DFT results

Calculations on the reaction InCH3(g) + H* → InH(CH3)* (insertion in a surface bond) at a surface P atom on GaP(001) 2×2 surface under H coverage (one hydrogen bonded to each dimer, in-plane cell area 1.18 nm²) with r2SCAN+rVV10 yield a d(In–P) at the TS (bond formed) of 3.58 angstrom, a d(In–H) at the TS (bond formed) of 1.89 angstrom, a TS bond length of the P–H bond that is cleaved of 1.85 angstrom and a lower bound on ν‡ (imaginary mode, absolute value) of 234 cm⁻¹.